First-principles data

Q: What does r²SCAN+U+rVV10 give for Rb3FeCl5 (space group I422)?
A: The largest altermagnetic splitting is 0.03 eV, the mean altermagnetic splitting is 0.002 eV and the lead of the best altermagnetic order over the best other is 0.0 meV per magnetic atom.